formula  space group  case  theory  result  lab value
ordered Ga<sub>0.5</sub>Al<sub>0.5</sub>Sb  P-4m2, No. 115  Al-site Ta (Ta<sub>Al</sub>), alloy with an ordered atomic arrangement  hybrid DFT (HSE06)  zero-phonon line for electron capture in charge state +1 0.87 eV; reorganization energy for electron capture by the q = +1 defect 0.07 eV; peak photon energy emitted if electron capture by the +1 charge state is radiative 0.81 eV; photoluminescence linewidth at 300 K for recombination of a conduction-band electron with the defect in charge state +1 0.14 eV  -
AuAl<sub>2</sub>  Fm-3m, No. 225  -  PBEsol on r2SCAN geometries  ΔH<sub>f</sub> -0.5 eV per atom  formation enthalpy -30.2 kcal/mol (298 K)